r2SCAN+rVV10 predicts that the W(CO)6 adsorption complex on clean Ru(0001) (intact molecule, surface coverage 0.99 nm^-2) (remark: at best metastable, as a reacted form is lower in r2SCAN+rVV10) has a deformation energy of the surface of 0.41 eV, an adsorbate preparation energy of 3.85 eV, an interaction energy between the distorted adsorbate and distorted surface of -8.18 eV and a ΔE_c,nl on adsorption (nonlocal dispersion term) of -1.08 eV.